{"formula": "free-standing (-111) slab of monoclinic (P21/c) ZrO2 with 5 cation layers", "case": "1 added O (peroxo) per side per 44 Å² cell", "xc": "r2SCAN+rVV10", "remark": "not checked against measurements; the k-mesh can miss a band edge", "ionisation potential averaged over the two faces [eV]": 7.30, "depth of the conduction band minimum below the vacuum level, averaged over both faces [eV]": 3.16, "calculated VBM–CBM gap (counting any surface states) [eV]": 4.14}
{"formula": "free-standing (100) slab of monoclinic (P21/c) Hf0.5Zr0.5O2 with 5 cation layers", "case": "Hf and Zr alternating from plane to plane, clean and uncapped", "xc": "r2SCAN+rVV10", "remark": "not checked against measurements; the k-mesh can miss a band edge", "surface ionization potential on the side where the vacuum level lies higher [eV]": 7.48, "ionization potential (IP) at the face with the lower vacuum level [eV]": 7.24, "electron affinity of the surface with the higher vacuum level [eV]": 3.45, "electron affinity E_ea of the termination with the lower vacuum energy [eV]": 3.22, "calculated VBM–CBM gap (counting any surface states) [eV]": 4.02}